Simulation summary

r²SCANh run on rutile (titanium dioxide), (110) facet, 16.2 Å thick film finished: calculated smallest direct gap = 2.860 eV [observed: bulk TiO2 (rutile, P42/mnm): smallest direct gap = 3.2 eV]
PBE run on zinc-blende indium antimonide (F4̄3m) finished: lattice constant a = 6.635 Å [observed: a = 6.48 Å (300 K)]